DFT results

crystal  functional  remark  result
non-crystalline InSiTe (atomic ratio In:Si:Te = 20:29:51)  r2SCAN+rVV10  a learned potential made the glass  specific heat capacity in the harmonic approximation at 100 K 0.179 J/(g K); specific heat capacity in the harmonic approximation at 150 K 0.208 J/(g K); specific heat capacity in the harmonic approximation at 200 K 0.225 J/(g K); specific heat capacity in the harmonic approximation at 250 K 0.235 J/(g K); specific heat capacity in the harmonic approximation at 300 K 0.242 J/(g K); specific heat capacity in the harmonic approximation at 400 K 0.249 J/(g K)
non-crystalline GeAsTe (atomic ratio Ge:As:Te = 36:30:34)  r2SCAN+rVV10  a learned potential made the glass  specific heat capacity in the harmonic approximation at 500 K 0.267 J/(g K); specific heat capacity in the harmonic approximation at 600 K 0.268 J/(g K)
amorphous Zn65In14Ge13Si8 oxide  r2SCAN+rVV10  a learned potential made the glass  specific heat capacity in the harmonic approximation at 500 K 0.561 J/(g K); specific heat capacity in the harmonic approximation at 600 K 0.579 J/(g K)
non-crystalline BN:H (37 at.% B, 31 at.% N and 32 at.% H, density 2.618 g/cm³)  r2SCAN+rVV10  a learned potential made the glass; the glass is under strong stress  specific heat capacity in the harmonic approximation at 100 K 0.117 J/(g K); specific heat capacity in the harmonic approximation at 150 K 0.283 J/(g K); specific heat capacity in the harmonic approximation at 200 K 0.483 J/(g K); specific heat capacity in the harmonic approximation at 250 K 0.696 J/(g K); specific heat capacity in the harmonic approximation at 300 K 0.907 J/(g K); specific heat capacity in the harmonic approximation at 400 K 1.28 J/(g K)
non-crystalline Zr–Hf–O (31 at.% Zr, 2.3 at.% Hf and 66.7 at.% O)  r2SCAN+rVV10  a learned potential made the glass  specific heat capacity in the harmonic approximation at 100 K 0.167 J/(g K); specific heat capacity in the harmonic approximation at 150 K 0.265 J/(g K); specific heat capacity in the harmonic approximation at 200 K 0.342 J/(g K); specific heat capacity in the harmonic approximation at 250 K 0.398 J/(g K); specific heat capacity in the harmonic approximation at 300 K 0.439 J/(g K); specific heat capacity in the harmonic approximation at 400 K 0.490 J/(g K)
non-crystalline Si–B–O–N (21.5 at.% Si, 16.3 at.% B, 51.6 at.% O and 10.6 at.% N)  r2SCAN+rVV10  a learned potential made the glass  specific heat capacity in the harmonic approximation at 100 K 0.264 J/(g K); specific heat capacity in the harmonic approximation at 150 K 0.416 J/(g K); specific heat capacity in the harmonic approximation at 200 K 0.551 J/(g K); specific heat capacity in the harmonic approximation at 250 K 0.670 J/(g K); specific heat capacity in the harmonic approximation at 300 K 0.774 J/(g K); specific heat capacity in the harmonic approximation at 400 K 0.938 J/(g K)
a-FeBP (atomic ratio Fe:B:P = 65:16:19)  DFT-r2SCAN  a learned potential made the glass  specific heat capacity in the harmonic approximation at 500 K 0.535 J/(g K); specific heat capacity in the harmonic approximation at 600 K 0.545 J/(g K)
a-CoNb (atomic ratio Co:Nb = 86:14)  DFT-r2SCAN  a learned potential made the glass; some cells are partly ordered  specific heat capacity in the harmonic approximation at 500 K 0.381 J/(g K); specific heat capacity in the harmonic approximation at 600 K 0.384 J/(g K)
non-crystalline Hf–Ta–Al–Zr–O (11.8 at.% Hf, 9.5 at.% Ta, 5.9 at.% Al, 5.6 at.% Zr and 67.3 at.% O)  r2SCAN+rVV10  a learned potential made the glass  specific heat capacity in the harmonic approximation at 500 K 0.394 J/(g K); specific heat capacity in the harmonic approximation at 600 K 0.409 J/(g K)
amorphous Si68C22O10 at 2.239 g/cm³  r2SCAN+rVV10  a learned potential made the glass  specific heat capacity in the harmonic approximation at 500 K 0.925 J/(g K); specific heat capacity in the harmonic approximation at 600 K 0.964 J/(g K)
non-crystalline GeSiSeS (atomic ratio Ge:Si:Se:S = 14:20:50:16)  r2SCAN+rVV10  a learned potential made the glass  specific heat capacity in the harmonic approximation at 100 K 0.232 J/(g K); specific heat capacity in the harmonic approximation at 150 K 0.292 J/(g K); specific heat capacity in the harmonic approximation at 200 K 0.329 J/(g K); specific heat capacity in the harmonic approximation at 250 K 0.353 J/(g K); specific heat capacity in the harmonic approximation at 300 K 0.368 J/(g K); specific heat capacity in the harmonic approximation at 400 K 0.386 J/(g K)
non-crystalline B–Na–Si–Zn–O (24.4 at.% B, 7.6 at.% Na, 7.6 at.% Si, 2.5 at.% Zn and 58 at.% O)  r2SCAN+rVV10  a learned potential made the glass  specific heat capacity in the harmonic approximation at 500 K 1.08 J/(g K); specific heat capacity in the harmonic approximation at 600 K 1.16 J/(g K)
a-NiCaWP (atomic ratio Ni:Ca:W:P = 67:16:5:12)  DFT-r2SCAN  a learned potential made the glass  specific heat capacity in the harmonic approximation at 100 K 0.241 J/(g K); specific heat capacity in the harmonic approximation at 150 K 0.316 J/(g K); specific heat capacity in the harmonic approximation at 200 K 0.356 J/(g K); specific heat capacity in the harmonic approximation at 250 K 0.378 J/(g K); specific heat capacity in the harmonic approximation at 300 K 0.391 J/(g K); specific heat capacity in the harmonic approximation at 400 K 0.405 J/(g K)
non-crystalline Hf–Al–O–N (31.9 at.% Hf, 3.5 at.% Al, 55.5 at.% O and 9 at.% N)  r2SCAN+rVV10  a learned potential made the glass  specific heat capacity in the harmonic approximation at 100 K 0.116 J/(g K); specific heat capacity in the harmonic approximation at 150 K 0.171 J/(g K); specific heat capacity in the harmonic approximation at 200 K 0.215 J/(g K); specific heat capacity in the harmonic approximation at 250 K 0.249 J/(g K); specific heat capacity in the harmonic approximation at 300 K 0.274 J/(g K); specific heat capacity in the harmonic approximation at 400 K 0.307 J/(g K)
non-crystalline SiBC:H (41 at.% Si, 23 at.% B, 25 at.% C and 11 at.% H, density 2.275 g/cm³)  r2SCAN+rVV10  a learned potential made the glass  specific heat capacity in the harmonic approximation at 100 K 0.232 J/(g K); specific heat capacity in the harmonic approximation at 150 K 0.423 J/(g K); specific heat capacity in the harmonic approximation at 200 K 0.596 J/(g K); specific heat capacity in the harmonic approximation at 250 K 0.742 J/(g K); specific heat capacity in the harmonic approximation at 300 K 0.860 J/(g K); specific heat capacity in the harmonic approximation at 400 K 1.03 J/(g K)
a-FeAlB (atomic ratio Fe:Al:B = 65:20:15)  DFT-r2SCAN  a learned potential made the glass  specific heat capacity in the harmonic approximation at 100 K 0.242 J/(g K); specific heat capacity in the harmonic approximation at 150 K 0.355 J/(g K); specific heat capacity in the harmonic approximation at 200 K 0.425 J/(g K); specific heat capacity in the harmonic approximation at 250 K 0.468 J/(g K); specific heat capacity in the harmonic approximation at 300 K 0.496 J/(g K); specific heat capacity in the harmonic approximation at 400 K 0.528 J/(g K)